First-principles data

When ordered SnS0.5Te0.5 (R-3m) (at 2 gigapascals) is calculated with HLE16, the calculated minimum direct band gap is 0.270 eV.
When ordered Mg0.75Cd0.25O (Pmm2) is calculated with DD-RSH-CAM, the calculated minimum direct band gap is 5.173 eV.
When Na3Au3H4F2 (Cm) is calculated with GGA-PBEsol, the calculated minimum direct band gap is 2.227 eV.
When In1 N4 Sc2 Y1 (Cmmm) is calculated with WC, the calculated minimum direct band gap is 0.724 eV.
When ordered MgAsS2Br0.5Cl0.5 (Cm) is calculated with r²SCAN, the calculated minimum direct band gap is 1.661 eV.
We ran r2SCAN+D3(BJ) on S4 Se6 Sn3 Ti2 (P3m1) (remark: doubtful: the gap is so narrow that the bands may be crossed or inverted) and found that its calculated minimum direct band gap is 0.050 eV.
We ran HSE on YAgS2 (C2) (on the lattice of ScAgS2) and found that its calculated minimum direct band gap is 2.538 eV.
When TeSe3O (P1) (-2% biaxial strain in the (010) plane) is calculated with r2SCAN50, the calculated minimum direct band gap is 4.652 eV.
We ran TASK on Cs1 Se2 Y1 (P-3m1) and found that its calculated minimum direct band gap is 3.905 eV.
We ran GGA-PBEsol on ordered Mg0.5Cd0.5Se (P-4m2) and found that its calculated minimum direct band gap is 1.401 eV.
We ran DD-RSH-CAM on ordered Hg0.125Zn0.875S0.75Se0.25 (P3m1) and found that its calculated minimum direct band gap is 2.577 eV.
When ordered Mg0.5Cd0.25Zn0.25O (R-3m) (at 5 gigapascals) is calculated with HSE, the calculated minimum direct band gap is 3.569 eV.
When Na2 Pb2 Se3 (C2/m) is calculated with HSE, the calculated minimum direct band gap is 2.035 eV.
We ran HSE on Ag3SO4F (P-43m) (on the lattice of Ag3SeO4F) and found that its calculated minimum direct band gap is 3.750 eV.
We ran DD-RSH-CAM on Ag1 Ga2 Li1 Te4 (I-4) and found that its calculated minimum direct band gap is 2.141 eV.
When S7 Se3 Sn3 Zr2 (P3m1) is calculated with rVV10, the calculated minimum direct band gap is 0.996 eV.
We ran HISS+SOC on ordered Cd0.25Mg0.75Te0.25S0.25Se0.5 (Amm2) and found that its calculated minimum direct band gap is 2.275 eV.
When PdSeO3 (P21/m) (-2.4% biaxial strain in the (001) plane, other dimensions held) is calculated with rVV10 (remark: doubtful: it relaxed to a cell whose proportions differ from the given one's by over 8%), the calculated minimum direct band gap is 1.269 eV.
We ran TPSSh on Cd2 Mg4 Se5 Te1 (P1) (uniaxially strained by +2% along [001]) and found that its calculated minimum direct band gap is 2.512 eV.
When CuAl2Se3I (Cm) (at 4 GPa) is calculated with HSE, the calculated minimum direct band gap is 2.441 eV.
We ran HSE on As5 B1 Ga4 (I-4m2) (uniaxially strained by +1% along [100]) and found that its calculated minimum direct band gap is 1.130 eV, its strain energy Es is 0.883 meV per atom and its uniaxial stress (tension positive) is 1.346 GPa.
We ran PBEsol+D3(BJ)+U on Mg1 O6 Sn1 Te1 (P312) and found that its calculated minimum direct band gap is 2.341 eV.
We ran MS2 on Al2 P2 Sr1 (P6_3/mmc) and found that its calculated minimum direct band gap is 1.883 eV.
When Zn3MoN4 (Pmn21) (-2% biaxial strain in the (001) plane) is calculated with HSE, the calculated minimum direct band gap is 3.554 eV.